formula	symmetry	method	total magnetic moment per atom [μB per atom]
BiTeI	P3m1	vdW-DF3-opt2	0.00
monoclinic LiCH3S	#11	r²SCAN+D4	0.00
monoclinic Mo4O11Br2	#5	r²SCAN+rVV10	0.00
rhombohedral CaLa3Zn4Te2	#166	DFT-r2SCAN	0.11
monoclinic YBiSb2O8	#5	DFT-r2SCAN	0.00
rhombohedral Cs2PbGeI6	#148	r²SCAN+rVV10	0.00
monoclinic MgZnSi2O6	#15	DFT-r2SCAN	0.00
orthorhombic Ag3TeI	#59	r²SCAN+rVV10	0.00